Within r²SCAN ΔSCF on r²SCAN+rVV10 geometries, a surface As atom (bonded to 3 In, and to W of the adsorbate; 0.4 Å below the adsorbate-free surface's top heavy atom) beside the adsorbed product of the step WF6 → WF5* + F* on clean InAs(110) surface (coverage 0.64 per nm²) (remark: its lab check passed, but had no case like this; its calibration, in a metal, may not carry over; the product may have lower forms; less sure, as electrons probably drifted into a level that the hole pulls down) is found to have an As 3d5/2 core ionization energy (relative to the vacuum level of the surface with no adsorbate, calibrated using one experimental peak) of 45.64 eV. An As atom (bonded to 3 H, and to Al of the surface) of intact adsorbed AsH3 on clean AlN(10-10) surface (coverage 1.08 per nm²) was studied in HSE06 ΔSCF on r²SCAN+rVV10 geometries (remark: its lab check passed, but had no case like this; its calibration, in a metal, may not carry over; at best metastable, as a reacted form is lower), where its As 3d5/2 core ionization energy (relative to the vacuum level of the surface with no adsorbate, calibrated using one experimental peak) equals 48.53 eV. A surface As atom (bonded to 2 Ga, and to O of the adsorbate; 0.1 Å above the adsorbate-free surface's top heavy atom) beside reacted H2O2 (split into H2O (on Ga) and O (on As and Ga)) on clean GaAs(110) surface (coverage 0.74 per nm²) was studied in HSE06 ΔSCF on r²SCAN+rVV10 geometries (remark: its lab check passed, but had no case like this; its calibration, in a metal, may not carry over; other products may be lower), where its As 3d5/2 core ionization energy (relative to the vacuum level of the surface with no adsorbate, calibrated using one experimental peak) equals 46.26 eV.